r²SCAN+rVV10 predicts that N2 adsorbed on bare rutile SnO2(110) (coverage 0.78 per nm², intact) has a shortest N_ads–Sn_surf bond distance of 2.56 angstrom and a largest change in N-N bond length on adsorption of -0.001 angstrom.